DFT results

* AgPtMo₆ (Pm3̄, no. 200), neutral Pt vacancy, supercell size: 32 atoms, reference: pure elements: PET-OMat-S (machine-learned potential) E_f 4.2 eV
* Zn₂CdS₃ (Imm2, no. 44), neutral S vacancy (next to 1 Cd and 3 Zn), supercell size: 30 atoms, reference: pure elements: r2SCAN+D3(BJ)-ATM E_f 3.8 eV
* Y3HfNi8 (R3m), neutral Y vacancy (next to 3 Hf, 12 Ni and 1 Y), 36-atom cell, from the pure elements: HSE06 (remark: doubtful: it includes the strain energy of another functional's geometry) E_f -0.6 eV
* ordered Ge₁.₅Si₁.₅N₄ (P6̄, no. 174), neutral Si interstitial, supercell size: 28 atoms, reference: pure elements: LDA (remark: doubtful: it includes the strain energy of another functional's geometry) E_f 2.0 eV
* Al₂In₃N₃As₂ (Cm, no. 8), neutral In vacancy (site 1 of 3), supercell size: 30 atoms, reference: pure elements: PBEsol E_f 1.6 eV
* Sn₂Ir₃Sc₂ (R3m, no. 160), neutral antisite Sc on the Sn sublattice (7-fold site), supercell size: 28 atoms, reference: pure elements: MS2 (remark: doubtful: it includes the strain energy of another functional's geometry) E_f -0.3 eV
* In2GaSb3 (P21), neutral In vacancy (site 2 of 2), 24-atom cell, from the pure elements: r²SCAN (remark: doubtful) E_f 2.7 eV
* AlPdTi (P6₃/mmc, no. 194), neutral Al vacancy, supercell size: 36 atoms, reference: pure elements: r²SCAN E_f 2.2 eV
* Zr6RuBi2 (P31m), neutral Zr-on-Bi antisite, 27-atom cell, from the pure elements: HSE06 (remark: doubtful: it includes the strain energy of another functional's geometry) E_f 2.3 eV
* PtPd4Ni4 (I4/mmm), neutral O interstitial, 27-atom cell, from the pure elements: r2SCAN-L (remark: doubtful: it includes the strain energy of another functional's geometry) E_f 0.4 eV
* RhSr₃N₃ (P6₃/m, no. 176), neutral Sr interstitial, supercell size: 28 atoms, reference: pure elements: HSE06 (remark: doubtful: it includes the strain energy of another functional's geometry) E_f 2.0 eV
* In₄La₃Mg₂ (C2/m, no. 12), neutral La vacancy (site 2 of 2), supercell size: 36 atoms, reference: pure elements: SevenNet-0 (machine-learned potential) E_f 1.6 eV
* La2HfZrPt2 (C2/c), neutral Ne interstitial, 24-atom cell, from the pure elements: r²SCAN E_f 1.9 eV
* Ag₃Ca₅ (Fmmm, no. 69), neutral antisite Ca on the Ag sublattice (9-fold site), 32-site supercell, μ_Ag at the Ag-rich limit: PBEsol E_f 2.4 eV
* Zn₅CdS₄Te₂ (P3m1, no. 156), neutral S vacancy (site 2 of 4), supercell size: 36 atoms, reference: pure elements: PET-MAD-S 1.6 (machine-learned potential) E_f 4.2 eV
* GaIn₂As₃ (P2₁, no. 4), neutral antisite Ga on the In sublattice (site 2 of 2), supercell size: 24 atoms, reference: pure elements: r²SCAN E_f -0.1 eV